DFT-r2SCAN predicts that Li2TaNbO4 in P-6m2 has an rms thermal displacement of O atoms parallel to c at 298 K of 0.061 Å and an rms displacement of O perpendicular to c at 298 K of 0.063 Å.
r2SCAN+rVV10 gives Ba4 O1 Sb2 in I4mm an rms thermal displacement of Ba atoms parallel to c at 298 K of 0.121 Å, an rms displacement of Ba perpendicular to c at 298 K of 0.118 Å, an rms thermal displacement of Sb atoms parallel to c at 298 K of 0.101 Å, an rms displacement of Sb perpendicular to c at 298 K of 0.112 Å, an rms thermal displacement of O atoms parallel to c at 298 K of 0.152 Å and an rms displacement of O perpendicular to c at 298 K of 0.100 Å.
DFT-r2SCAN predicts that O4 S3 Y4 in Amm2 has an rms displacement of S along the a axis at 298 K of 0.111 Å, a u_rms(S) along b at 298 K of 0.090 Å and an rms thermal displacement of S atoms parallel to c at 298 K of 0.084 Å.
DFT-r2SCAN gives Ba6 N6 O1 Re2 in R-3 an rms thermal displacement of N atoms parallel to c at 298 K of 0.143 Å and an rms displacement of N perpendicular to c at 298 K of 0.107 Å.
DFT-r2SCAN gives tetragonal yttrium oxyfluoride an rms thermal displacement of Y atoms parallel to c at 298 K of 0.065 Å, an rms displacement of Y perpendicular to c at 298 K of 0.066 Å, an rms thermal displacement of O atoms parallel to c at 298 K of 0.083 Å, an rms displacement of O perpendicular to c at 298 K of 0.070 Å, an rms thermal displacement of F atoms parallel to c at 298 K of 0.089 Å and an rms displacement of F perpendicular to c at 298 K of 0.115 Å.
DFT-r2SCAN gives AgRuTeO6 in P-31c an rms thermal displacement of Ag atoms parallel to c at 298 K of 0.104 Å, an rms displacement of Ag perpendicular to c at 298 K of 0.104 Å, an rms thermal displacement of Ru atoms parallel to c at 298 K of 0.097 Å, an rms displacement of Ru perpendicular to c at 298 K of 0.066 Å, an rms thermal displacement of Te atoms parallel to c at 298 K of 0.092 Å and an rms displacement of Te perpendicular to c at 298 K of 0.066 Å.
DFT-r2SCAN gives C2 La1 Li1 N4 in P2₁/m an rms displacement of Li along the a axis at 298 K of 0.121 Å, a u_rms(Li) along b at 298 K of 0.124 Å, an rms thermal displacement of Li atoms parallel to c at 298 K of 0.112 Å, an rms displacement of La along the a axis at 298 K of 0.089 Å, a u_rms(La) along b at 298 K of 0.076 Å and an rms thermal displacement of La atoms parallel to c at 298 K of 0.079 Å.
DFT-r2SCAN predicts that barium aluminum sulfide (BaAl₄S₇) in Pmn2₁ has an rms displacement of S along the a axis at 298 K of 0.105 Å, a u_rms(S) along b at 298 K of 0.113 Å and an rms thermal displacement of S atoms parallel to c at 298 K of 0.111 Å.
DFT-r2SCAN gives AgBS2 in I-42d an rms thermal displacement of Ag atoms parallel to c at 298 K of 0.145 Å, an rms displacement of Ag perpendicular to c at 298 K of 0.133 Å, an rms thermal displacement of B atoms parallel to c at 298 K of 0.094 Å, an rms displacement of B perpendicular to c at 298 K of 0.087 Å, an rms thermal displacement of S atoms parallel to c at 298 K of 0.108 Å and an rms displacement of S perpendicular to c at 298 K of 0.085 Å.
DFT-r2SCAN predicts that Ba3 Li1 O6 Sb1 in R-3c has an rms thermal displacement of Li atoms parallel to c at 298 K of 0.170 Å, an rms displacement of Li perpendicular to c at 298 K of 0.228 Å, an rms thermal displacement of Ba atoms parallel to c at 298 K of 0.088 Å, an rms displacement of Ba perpendicular to c at 298 K of 0.085 Å, an rms thermal displacement of Sb atoms parallel to c at 298 K of 0.068 Å and an rms displacement of Sb perpendicular to c at 298 K of 0.066 Å.
DFT-r2SCAN predicts that GeRuTe in P21/c has an rms displacement of Ge along the a axis at 298 K of 0.070 Å, a u_rms(Ge) along b at 298 K of 0.069 Å, an rms thermal displacement of Ge atoms parallel to c at 298 K of 0.072 Å, an rms displacement of Ru along the a axis at 298 K of 0.056 Å, a u_rms(Ru) along b at 298 K of 0.056 Å and an rms thermal displacement of Ru atoms parallel to c at 298 K of 0.058 Å.
r2SCAN+rVV10 gives As1 Ba2 Bi1 Ca2 O1 in I4mm an rms thermal displacement of Ba atoms parallel to c at 298 K of 0.116 Å, an rms displacement of Ba perpendicular to c at 298 K of 0.103 Å, an rms thermal displacement of Ca atoms parallel to c at 298 K of 0.103 Å, an rms displacement of Ca perpendicular to c at 298 K of 0.094 Å, an rms thermal displacement of Bi atoms parallel to c at 298 K of 0.094 Å and an rms displacement of Bi perpendicular to c at 298 K of 0.091 Å.
r2SCAN+U gives strontium iron ruthenium oxide (Sr₈Fe₂Ru₂O₁₃) in C2/m an rms displacement of Ru along the a axis at 298 K of 0.073 Å, a u_rms(Ru) along b at 298 K of 0.062 Å, an rms thermal displacement of Ru atoms parallel to c at 298 K of 0.066 Å, an rms displacement of O along the a axis at 298 K of 0.099 Å, a u_rms(O) along b at 298 K of 0.080 Å and an rms thermal displacement of O atoms parallel to c at 298 K of 0.094 Å.
r2SCAN+rVV10 gives Al1 P1 Te4 in P-42c an rms thermal displacement of Al atoms parallel to c at 298 K of 0.142 Å, an rms displacement of Al perpendicular to c at 298 K of 0.141 Å, an rms thermal displacement of P atoms parallel to c at 298 K of 0.130 Å, an rms displacement of P perpendicular to c at 298 K of 0.143 Å, an rms thermal displacement of Te atoms parallel to c at 298 K of 0.146 Å and an rms displacement of Te perpendicular to c at 298 K of 0.152 Å.
DFT-r2SCAN gives barium lanthanum oxide (Ba₂La₂O₅) in Pnma an rms displacement of Ba along the a axis at 298 K of 0.114 Å, a u_rms(Ba) along b at 298 K of 0.101 Å, an rms thermal displacement of Ba atoms parallel to c at 298 K of 0.110 Å, an rms displacement of La along the a axis at 298 K of 0.092 Å, a u_rms(La) along b at 298 K of 0.092 Å and an rms thermal displacement of La atoms parallel to c at 298 K of 0.091 Å.
DFT-r2SCAN predicts that rhombohedral neodymium oxyfluoride has an rms thermal displacement of Nd atoms parallel to c at 298 K of 0.065 Å, an rms displacement of Nd perpendicular to c at 298 K of 0.064 Å, an rms thermal displacement of O atoms parallel to c at 298 K of 0.078 Å, an rms displacement of O perpendicular to c at 298 K of 0.075 Å, an rms thermal displacement of F atoms parallel to c at 298 K of 0.086 Å and an rms displacement of F perpendicular to c at 298 K of 0.091 Å.
r2SCAN+U predicts that nickel manganese scandium oxide (NiMnSc₂O₆) in P2₁/c has an rms displacement of Sc along the a axis at 298 K of 0.068 Å, a u_rms(Sc) along b at 298 K of 0.060 Å, an rms thermal displacement of Sc atoms parallel to c at 298 K of 0.078 Å, an rms displacement of O along the a axis at 298 K of 0.073 Å, a u_rms(O) along b at 298 K of 0.070 Å and an rms thermal displacement of O atoms parallel to c at 298 K of 0.080 Å.
DFT-r2SCAN predicts that monoclinic Y₂MoO₆ has an rms displacement of O along the a axis at 298 K of 0.086 Å, a u_rms(O) along b at 298 K of 0.087 Å and an rms thermal displacement of O atoms parallel to c at 298 K of 0.087 Å.
DFT-r2SCAN gives calcium aluminum silicide (CaAl₂Si₂) in P-3m1 an rms thermal displacement of Ca atoms parallel to c at 298 K of 0.094 Å, an rms displacement of Ca perpendicular to c at 298 K of 0.095 Å, an rms thermal displacement of Al atoms parallel to c at 298 K of 0.092 Å, an rms displacement of Al perpendicular to c at 298 K of 0.086 Å, an rms thermal displacement of Si atoms parallel to c at 298 K of 0.086 Å and an rms displacement of Si perpendicular to c at 298 K of 0.082 Å.
r2SCAN+rVV10 predicts that Cu1 H2 O6 Pb1 S1 in P2₁/m has an rms displacement of O along the a axis at 298 K of 0.125 Å, a u_rms(O) along b at 298 K of 0.127 Å and an rms thermal displacement of O atoms parallel to c at 298 K of 0.119 Å.
r2SCAN+U gives olivine LiNiAsO₄ an rms displacement of As along the a axis at 298 K of 0.064 Å, a u_rms(As) along b at 298 K of 0.067 Å, an rms thermal displacement of As atoms parallel to c at 298 K of 0.059 Å, an rms displacement of O along the a axis at 298 K of 0.085 Å, a u_rms(O) along b at 298 K of 0.087 Å and an rms thermal displacement of O atoms parallel to c at 298 K of 0.076 Å.
DFT-r2SCAN gives scandium(III) sulfide in Fddd an rms displacement of Sc along the a axis at 298 K of 0.089 Å, a u_rms(Sc) along b at 298 K of 0.087 Å, an rms thermal displacement of Sc atoms parallel to c at 298 K of 0.083 Å, an rms displacement of S along the a axis at 298 K of 0.086 Å, a u_rms(S) along b at 298 K of 0.084 Å and an rms thermal displacement of S atoms parallel to c at 298 K of 0.084 Å.
r2SCAN+rVV10 predicts that Cd4 S1 Se1 Te2 in I-42m has an rms thermal displacement of Cd atoms parallel to c at 298 K of 0.150 Å, an rms displacement of Cd perpendicular to c at 298 K of 0.151 Å, an rms thermal displacement of Te atoms parallel to c at 298 K of 0.127 Å, an rms displacement of Te perpendicular to c at 298 K of 0.134 Å, an rms thermal displacement of Se atoms parallel to c at 298 K of 0.138 Å and an rms displacement of Se perpendicular to c at 298 K of 0.126 Å.
DFT-r2SCAN gives D024 ZrPd₃ in P6₃/mmc an rms thermal displacement of Zr atoms parallel to c at 298 K of 0.070 Å, an rms displacement of Zr perpendicular to c at 298 K of 0.067 Å, an rms thermal displacement of Pd atoms parallel to c at 298 K of 0.070 Å and an rms displacement of Pd perpendicular to c at 298 K of 0.068 Å.
DFT-r2SCAN predicts that scandium zirconium oxide (Sc₂Zr₅O₁₃) in R3 has an rms thermal displacement of Sc atoms parallel to c at 298 K of 0.097 Å, an rms displacement of Sc perpendicular to c at 298 K of 0.066 Å, an rms thermal displacement of Zr atoms parallel to c at 298 K of 0.060 Å, an rms displacement of Zr perpendicular to c at 298 K of 0.060 Å, an rms thermal displacement of O atoms parallel to c at 298 K of 0.077 Å and an rms displacement of O perpendicular to c at 298 K of 0.078 Å.
DFT-r2SCAN predicts that rubidium arsenate in Pnma has an rms displacement of O along the a axis at 298 K of 0.151 Å, a u_rms(O) along b at 298 K of 0.154 Å and an rms thermal displacement of O atoms parallel to c at 298 K of 0.162 Å.
r2SCAN+U predicts that sodium titanium fluoride (NaTiF₄) in Pbcn has an rms displacement of Na along the a axis at 298 K of 0.139 Å, a u_rms(Na) along b at 298 K of 0.132 Å, an rms thermal displacement of Na atoms parallel to c at 298 K of 0.127 Å, an rms displacement of Ti along the a axis at 298 K of 0.086 Å, a u_rms(Ti) along b at 298 K of 0.081 Å and an rms thermal displacement of Ti atoms parallel to c at 298 K of 0.093 Å.
r2SCAN+rVV10 gives sodium actinium sulfide (NaAcS₂) in I4₁/amd an rms thermal displacement of Na atoms parallel to c at 298 K of 0.206 Å, an rms displacement of Na perpendicular to c at 298 K of 0.135 Å, an rms thermal displacement of Ac atoms parallel to c at 298 K of 0.098 Å, an rms displacement of Ac perpendicular to c at 298 K of 0.087 Å, an rms thermal displacement of S atoms parallel to c at 298 K of 0.113 Å and an rms displacement of S perpendicular to c at 298 K of 0.107 Å.
DFT-r2SCAN gives magnesium ruthenium fluoride (MgRuF₆) in R-3 an rms thermal displacement of Mg atoms parallel to c at 298 K of 0.090 Å, an rms displacement of Mg perpendicular to c at 298 K of 0.096 Å, an rms thermal displacement of Ru atoms parallel to c at 298 K of 0.077 Å, an rms displacement of Ru perpendicular to c at 298 K of 0.083 Å, an rms thermal displacement of F atoms parallel to c at 298 K of 0.117 Å and an rms displacement of F perpendicular to c at 298 K of 0.115 Å.
DFT-r2SCAN gives barium tantalum fluoride (BaTaF₇) in P2₁/m an rms displacement of Ba along the a axis at 298 K of 0.107 Å, a u_rms(Ba) along b at 298 K of 0.097 Å, an rms thermal displacement of Ba atoms parallel to c at 298 K of 0.096 Å, an rms displacement of Ta along the a axis at 298 K of 0.090 Å, a u_rms(Ta) along b at 298 K of 0.088 Å and an rms thermal displacement of Ta atoms parallel to c at 298 K of 0.094 Å.
DFT-r2SCAN gives δ-AuSn in P6₃/mmc an rms thermal displacement of Au atoms parallel to c at 298 K of 0.089 Å, an rms displacement of Au perpendicular to c at 298 K of 0.136 Å, an rms thermal displacement of Sn atoms parallel to c at 298 K of 0.122 Å and an rms displacement of Sn perpendicular to c at 298 K of 0.111 Å.
r2SCAN+rVV10 gives strontium yttrium silver telluride (SrYAgTe₃) in P2₁/m an rms displacement of Ag along the a axis at 298 K of 0.161 Å, a u_rms(Ag) along b at 298 K of 0.133 Å, an rms thermal displacement of Ag atoms parallel to c at 298 K of 0.132 Å, an rms displacement of Sr along the a axis at 298 K of 0.117 Å, a u_rms(Sr) along b at 298 K of 0.101 Å and an rms thermal displacement of Sr atoms parallel to c at 298 K of 0.130 Å.